DFT results

VPtGa [Cmcm], -4.5% uniaxial strain along [010], other dimensions held by HSE06 hybrid DFT => density of states within about 0.4 eV of the Fermi energy 0.284 states/eV per atom, maximum atom-resolved spin moment 2.159 μ_B, ΔE vs. the undeformed cell 31.69 meV atom⁻¹, stress along the uniaxial loading direction (positive for tension) -16.39 GPa
Cu4CaP2 [P4_2/mnm] by OFR2 => density of states within about 0.4 eV of the Fermi energy 0.201 states/eV per atom
Zr2Nb2Cr6CoNi [P2/m] by r2SCAN meta-GGA => density of states within about 0.4 eV of the Fermi energy 1.200 states/eV per atom
R-phase TiNi [P-3], +2.25% shear strain between [0001] and [1-100] by HISS => density of states within about 0.4 eV of the Fermi energy 0.612 states/eV per atom